Simulation summary

With r2SCAN meta-GGA, we obtain for interstitial Mg in Al7BN8 in Cm (an ordered alloy) a distance from the Mg atom to its nearest neighbour, N (charge +2) of 1.91 Å. Calculations on interstitial Mg in h-BN in P63/mmc with r2SCAN+rVV10 (remark: this charge state isn't settled) yield a distance from the Mg atom to its nearest neighbour, N (charge -1) of 2.07 Å. With HSE06 hybrid DFT, we obtain for Mg_Ga in GaN (gallium nitride) a distance from the Mg atom to its nearest neighbour, N (charge 0) of 2.03 Å and a displacement of the Mg atom from the lattice site (charge 0) of 0.01 Å.